First-principles data

orthorhombic NiGe in Pnma, (100) surface, 10.6 Å film / WC (remark: doubtful: it includes the strain energy of another functional's geometry) / surface energy σ: 2.08 J m⁻²
Ag2Al5 in #166, neutral missing Al atom (site 2 of 3), 28-atom cell / r2SCAN / D(E) averaged from about 0.4 eV below to about 0.4 eV above EF: 0.315 states/eV per atom
Ba2O9SrTi3 in #38, N-for-O substitution (site 3 of 5), 11.1% N / PBEsol / cell parameter a: 3.961 Å / unit-cell parameter b: 16.99 Å / c-axis length: 5.689 Å / average bond length at the dopant site (2 nearest neighbors): 1.995 Å / relative variation of the volume per atom: 2.064 %
Ni3Pd2 in #139, (110) facet, 5.7 Å film / PBE / nearest-neighbor distance averaged over all atoms: 2.456 Å / film thickness measured between the outermost atomic centers: 4.001 Å / minimum interatomic distance: 2.355 Å